Simulation summary

hybrid DFT (HSE06) run on Ta3WMo2 (P4/mmm) finished: formation energy = -0.2 eV/atom